First-principles data

According to r2SCAN+rVV10, the band of the antisymmetric C-H stretch of CH3 bonded to C (2 modes per cell) at the reacting site after the step O-H* + Si(nPr)Cl3 → O-Si(nPr)Cl2* + HCl on amorphous SiO2 surface carrying 4.1 × 10¹⁴ OH/cm² (cell area 1.5 nm²) (remark: such values missed their lab check in r2SCAN+rVV10; one small patch, and a learned potential made the glass; the product may have lower forms) has an intensity-weighted average harmonic wavenumber of 3098 1/cm, an anharmonicity-corrected wavenumber (Morse model) of 2969 1/cm and a harmonic frequency with H replaced by D of 2295 1/cm.
At the rev-vdW-DF2 level, the band of the bend of GeH bonded to three Ge (8 modes per cell) on Ge(100)-2×1 saturated with one OH and one H per dimer (OH groups aligned on one side of the row) (cell area 1.3 nm²) shows an intensity-weighted average harmonic wavenumber of 510 1/cm.
At the r2SCAN+rVV10 level, the band of the wag of SiH2 bonded to two Si (one mode per cell) at the reacting site after the step Si2H6(g) → Si2H5* + H* (at two bonded surface atoms (bare Si and bare Si)) on otherwise H-terminated Si(110) (cell area 1.3 nm²) (remark: the product may have lower forms) shows a harmonic frequency of 726 1/cm and a harmonic frequency with H replaced by D of 555 1/cm.
At the RPBE at r2SCAN's lattice level, the (F_O–H_i) defect complex in baddeleyite-type HfO2 (charge -2, at a 4-fold site of O, C1 symmetry, local vibrational mode: the 3rd highest of 3) shows a harmonic vibrational frequency of 940 1/cm.
According to PBEsol at r2SCAN's lattice, the (Sc_Ga–H_i) defect complex in wurtzite GaN in P63mc, #186 (charge +1, Cs symmetry, local vibrational mode: the highest of 5, mainly a stretch of N-H) has a harmonic vibrational frequency of 3167 1/cm.
At the HSE06 at r2SCAN's lattice level, the (C_O–Ge_In) defect complex in bixbyite In2O3 (charge +3, C1 symmetry, local vibrational mode: the 2nd highest of 4, mainly a stretch of O-C) (remark: its lab check passed, but had no case like this) shows a harmonic vibrational frequency of 1382 1/cm.
According to r²SCAN, the (C_S–H_i) defect complex in 2H-WS2 (2H polytype, at the measured lattice, charge -1, C3v symmetry, local vibrational mode: the 3rd highest of 4) has a harmonic vibrational frequency of 656 1/cm, a harmonic frequency with the defect's H replaced by D of 631 1/cm and a vibrational frequency in the harmonic approximation with the defect's C labelled as ¹³C rather than ¹²C of 633 1/cm.
At the r²SCAN level, the (Ca_Ga–H_i) defect complex in β-Ga2O3 in C2/m, #12 (charge 0, at a 6-fold site of Ga, C1 symmetry, local vibrational mode: the 2nd highest of 3, a bend or wag of H across its bond to O) shows a harmonic vibrational frequency of 1316 1/cm, a vibrational wavenumber in the harmonic approximation using a cell with 80 sites and a single k point of 1322 1/cm, a harmonic frequency with the defect's H replaced by D of 952 1/cm and a ¹⁸O-labelled mode wavenumber in the harmonic approximation (label replacing one ¹⁶O at 1.00 Å from the H of the defect) of 1314 1/cm.
At the r²SCAN level, the (Si_Y–Va_Y) defect complex in cubic Y2O3 in Ia-3, #206 (charge -2, C1 symmetry, local vibrational mode: the 3rd highest of 4, mainly a stretch of O-Si) (remark: its lab check passed, but had no case like this) shows a harmonic vibrational frequency of 762 1/cm, a harmonic wavenumber for ²⁸Si → ³⁰Si isotopic substitution at the Si atom of the defect of 754 1/cm and a ¹⁸O-labelled mode wavenumber in the harmonic approximation (label replacing one ¹⁶O at 1.69 Å from the Si of the defect) of 732 1/cm.
According to RPBE at r2SCAN's lattice, the (C_Si–Sc_Si) defect complex in 4H-SiC (4H polytype, charge 0, Cs symmetry, local vibrational mode: the highest of 4, mainly a stretch of C-C) has a harmonic vibrational frequency of 1239 1/cm.
At the GGA-PBEsol level, the band of the O-H stretch of weakly hydrogen-bonded OH bonded to two Al (mixed with the O-H stretch of OH bonded to two Al; one mode per cell) at the reacting site after the step O-H* + SiH2Cl2 → O-SiH2Cl* + HCl on hydroxylated α-Al2O3(0001) surface with 15.3 bridging OH groups per nm² (cell area 1.4 nm²) (remark: such values missed their lab check in r2SCAN+rVV10; the product may have lower forms) shows a harmonic frequency of 3643 1/cm.
According to r2SCAN+rVV10, a gain peak (mostly the N-H stretch of weakly hydrogen-bonded NH bonded to two Si) in the infrared difference spectrum (after less before, reacting groups only, field normal to the surface, 20 cm-1 line width) of the step N-H* + SiH3(NiPr2) → N-SiH3* + HNiPr2 on (0001) surface of β-Si3N4 bearing 6.0 NH2 and 6.0 NH per square nanometer (cell area 1.5 nm²) (remark: such values missed their lab check in r2SCAN+rVV10; the product may have lower forms) has a harmonic frequency of 3466 1/cm.
At the GGA-PBEsol level, the band of the in-plane vibration of H bonded to three W (the lower in wavenumber of 2 such; 2 modes per cell) at the reacting site after the step H2 → H* + H* (H2 dissociates at a bond to H) on pristine W(110) (cell area 1.1 nm²) (remark: such values missed their lab check in r2SCAN+rVV10; the product may have lower forms) shows an intensity-weighted average harmonic wavenumber of 795 1/cm.
According to ωB97X-D3(BJ), gaseous VBr3⁻ (quartet, anion of: vanadium tribromide) has a harmonic frequency 1 of 6 (lowest to highest) of 49 1/cm, a harmonic frequency 2 of 6 (lowest to highest) of 50 1/cm, a harmonic frequency 3 of 6 (lowest to highest) of 89 1/cm, a harmonic frequency 4 of 6 (lowest to highest) of 187 1/cm, a harmonic frequency 5 of 6 (lowest to highest) of 307 1/cm and a harmonic frequency 6 of 6 (lowest to highest) of 308 1/cm.
According to r2SCAN+rVV10, the band of the bend of NH bonded to three Al (the higher in wavenumber of 2 such; one mode per cell) at the reacting site before the step N-H* + Hf(NEtMe)4 → N-Hf(NEtMe)3* + HNEtMe on NH2/H-terminated AlN(10-10) (one NH2 on each surface Al, one H on each surface N) (cell area 0.9 nm²) has a harmonic frequency of 995 1/cm and a harmonic frequency with H replaced by D of 761 1/cm.
At the RPBE at r2SCAN's lattice level, the (Nb_Zr–H_i) defect complex in monoclinic ZrO2 in P21/c, #14 (charge 0, C1 symmetry, local vibrational mode: the highest of 3, mainly a stretch of Nb-H) shows a harmonic vibrational frequency of 1824 1/cm.